| Crystal | Case | Method | Remark | Result |
|---|---|---|---|---|
| Al-terminated CsCl-type NiAl(100) under a thin melt-quenched SiC layer | 44 atoms/nm² layer, averaged over 2 samples, 131 Å² surface cell | LAK + Boltzmann transport | the same calculation in r2SCAN missed its lab check on pure metals; a learned potential made the layer | non-specularity 1 − p of electron scattering (0 if specular) 0.711; surface-scattering contribution to the resistivity–thickness product per surface, thick-film limit 8.02 μΩ cm nm |
| bcc W(100) roughened by 0.25 monolayer of its own atoms on random lattice sites | averaged over 2 configurations, surface cell area 161 Å² | LAK + Boltzmann transport | the same calculation in r2SCAN missed its lab check; the bare face reconstructs in this cell | non-specularity 1 − p of electron scattering (0 if specular) 0.862; surface-scattering contribution to the resistivity–thickness product per surface, thick-film limit 19.77 μΩ cm nm |
| Al-terminated CsCl-type NiAl(100) roughened by a compact island of about half a monolayer of its own atoms | simulation cell covering 131 Å² of surface | r2SCAN + Boltzmann transport | this method missed its lab check on pure metals | non-specularity 1 − p of electron scattering (0 if specular) 0.856; surface-scattering contribution to the resistivity–thickness product per surface, thick-film limit 9.73 μΩ cm nm |
| CsCl-type RuAl(110) + 4.0 O/nm² (random deposition, annealed) | averaged over 2 configurations, surface cell area 101 Å² | PBEsol + Boltzmann transport | the same calculation in r2SCAN missed its lab check on pure metals | non-specularity 1 − p of electron scattering (0 if specular) 0.755; Δρ·d per surface, thick-film limit, averaged over current directions 8.20 μΩ cm nm; excess resistivity × film thickness per surface, thick-film limit, for current flow along [001] 4.24 μΩ cm nm; excess resistivity × film thickness per surface, thick-film limit, for current flow along [1-10] 12.17 μΩ cm nm |
| MnP-type RhSi(010) under a thin melt-quenched SiO2 layer | layer of 38 atoms per nm², mean of 2 samples, 142 Å² surface cell | LAK + Boltzmann transport | the same calculation in r2SCAN missed its lab check on pure metals; a learned potential made the layer | non-specularity 1 − p of electron scattering (0 if specular) 0.905; Δρ·d per surface, thick-film limit, averaged over current directions 183.60 μΩ cm nm; excess resistivity × film thickness per surface, thick-film limit, for current flow along [100] 318.53 μΩ cm nm; excess resistivity × film thickness per surface, thick-film limit, for current flow along [001] 49.12 μΩ cm nm |
| Al-terminated fluorite AuAl2(111) with a flat, clean surface | cleavage plane chosen to leave the surface layer 0.87 Å above the adjacent (Au) layer, primitive (1×1) cell | PBEsol + Boltzmann transport | the same calculation in r2SCAN missed its lab check on pure metals | non-specularity 1 − p of electron scattering (0 if specular) 0.569; surface-scattering contribution to the resistivity–thickness product per surface, thick-film limit 11.46 μΩ cm nm; 1 - p, unrelaxed (0 for a specular surface) 0.599; surface-scattering contribution to the resistivity–thickness product per surface, thick-film limit, for fully diffuse scattering (p = 0) 20.12 μΩ cm nm |
| Al-terminated L12 Al3Sc(100) with one adsorbed N atom per cell | simulation cell covering 134 Å² of surface | r2SCAN + Boltzmann transport | this method missed its lab check on pure metals | non-specularity 1 − p of electron scattering (0 if specular) 0.542; surface-scattering contribution to the resistivity–thickness product per surface, thick-film limit 14.52 μΩ cm nm; non-specular (diffuse) scattering cross section per defect 69.9 Å²; increase in ρt over the clean surface, normalized to 1 defect per nm² 18.74 μΩ cm nm |
| H-covered hcp Ru(10-10), 7.6 H atoms nm⁻², random deposition followed by annealing | mean of 2 samples, cut with its top layer 0.78 Å above the next, 92 Å² surface cell | LAK + Boltzmann transport | the same calculation in r2SCAN missed its lab check; the samples are probably one ordered structure | non-specularity 1 − p of electron scattering (0 if specular) 0.622; Δρ·d per surface, thick-film limit, averaged over current directions 4.20 μΩ cm nm; excess resistivity × film thickness per surface, thick-film limit, for current flow along [1-210] 5.09 μΩ cm nm; excess resistivity × film thickness per surface, thick-film limit, for current flow along [0001] 3.31 μΩ cm nm |
| fcc Rh(111) under a monolayer of hexagonal BN | 100 Å² surface cell | PBEsol + Boltzmann transport | the same calculation in r2SCAN missed its lab check | non-specularity 1 − p of electron scattering (0 if specular) 0.632; surface-scattering contribution to the resistivity–thickness product per surface, thick-film limit 3.30 μΩ cm nm |
| face-centred cubic rhodium (100) surface carrying one aluminum adatom per surface cell | simulation cell covering 116 Å² of surface | PBEsol + Boltzmann transport | the same calculation in r2SCAN missed its lab check | non-specularity 1 − p of electron scattering (0 if specular) 0.463; surface-scattering contribution to the resistivity–thickness product per surface, thick-film limit 3.10 μΩ cm nm; non-specular (diffuse) scattering cross section per defect 9.5 Å²; increase in ρt over the clean surface, normalized to 1 defect per nm² 0.64 μΩ cm nm |
| CsCl-type RuAl(110) under a thin melt-quenched TiN layer | layer of 44 atoms per nm², mean of 2 samples, 101 Å² surface cell | PBEsol + Boltzmann transport | the same calculation in r2SCAN missed its lab check on pure metals; a learned potential made the layer; so thin a layer can crystallize, which makes the result depend on the cell | non-specularity 1 − p of electron scattering (0 if specular) 0.607; Δρ·d per surface, thick-film limit, averaged over current directions 6.60 μΩ cm nm; excess resistivity × film thickness per surface, thick-film limit, for current flow along [001] 3.13 μΩ cm nm; excess resistivity × film thickness per surface, thick-film limit, for current flow along [1-10] 10.08 μΩ cm nm |
| bcc Mo(100) with a single Ta adatom per supercell | simulation cell covering 159 Å² of surface | PBEsol + Boltzmann transport | the same calculation in r2SCAN missed its lab check; the bare face reconstructs in this cell | non-specularity 1 − p of electron scattering (0 if specular) 0.701; surface-scattering contribution to the resistivity–thickness product per surface, thick-film limit 8.59 μΩ cm nm; non-specular (diffuse) scattering cross section per defect 12.4 Å²; increase in ρt over the clean surface, normalized to 1 defect per nm² 1.52 μΩ cm nm |
| NiSi(010) surface, MnP prototype, beneath a thin Al2O3 film quenched from the melt | 48 atoms/nm² layer, averaged over 2 samples, 114 Å² surface cell | r2SCAN + Boltzmann transport | this method missed its lab check on pure metals; a learned potential made the layer | non-specularity 1 − p of electron scattering (0 if specular) 0.914; Δρ·d per surface, thick-film limit, averaged over current directions 19.82 μΩ cm nm; excess resistivity × film thickness per surface, thick-film limit, for current flow along [100] 15.65 μΩ cm nm; excess resistivity × film thickness per surface, thick-film limit, for current flow along [001] 24.00 μΩ cm nm |
| Pd/Si-terminated Fe2P-type Pd2Si(0001) with one adsorbed O atom per cell | cut with its top layer 1.75 Å above the next (Pd/Si) layer, termination variant 1, 145 Å² surface cell | PBEsol + Boltzmann transport | the same calculation in r2SCAN missed its lab check on pure metals | non-specularity 1 − p of electron scattering (0 if specular) 0.309; surface-scattering contribution to the resistivity–thickness product per surface, thick-film limit 16.00 μΩ cm nm; non-specular (diffuse) scattering cross section per defect 35.9 Å²; increase in ρt over the clean surface, normalized to 1 defect per nm² 18.60 μΩ cm nm |
| Mo-terminated A15 Mo3Al(100) with a flat, clean surface | primitive in-plane cell | r2SCAN + Boltzmann transport | this method missed its lab check on pure metals | non-specularity 1 − p of electron scattering (0 if specular) 0.037; Δρ·d per surface, thick-film limit, averaged over current directions 1.30 μΩ cm nm; product of film thickness and extra resistivity from each surface of a thick film, along the less resistive of two surface axes at right angles 1.02 μΩ cm nm; resistivity increase times film thickness per surface in the thick-film limit, for current along the more resistive of two perpendicular surface axes 1.58 μΩ cm nm; 1 - p, unrelaxed (0 for a specular surface) 0.042; surface-scattering contribution to the resistivity–thickness product per surface, thick-film limit, for fully diffuse scattering (p = 0) 34.88 μΩ cm nm |
| fcc Ir(100) with one adsorbed H atom per cell | 118 Å² surface cell | r2SCAN + Boltzmann transport | this method missed its lab check | non-specularity 1 − p of electron scattering (0 if specular) 0.320; surface-scattering contribution to the resistivity–thickness product per surface, thick-film limit 2.37 μΩ cm nm; non-specular (diffuse) scattering cross section per defect 6.3 Å²; increase in ρt over the clean surface, normalized to 1 defect per nm² 0.47 μΩ cm nm |